Simulation summary

When substitutional Bi on the Hf site (Bi(Hf)) (13-fold site) in Hf3Te2 [I4/mmm] (site fraction 1/15) is calculated with OFR2, the density of electronic states g(E) within roughly 0.4 eV on either side of the Fermi level is 0.539 states/eV per atom.

We ran MS-B86bl on TaSnSe4 [C2/m] (remark: doubtful: the average over energy may be far from the value at the Fermi level itself, and can even change the other way) and found that its density of electronic states g(E) within roughly 0.4 eV on either side of the Fermi level is 0.326 states/eV per atom.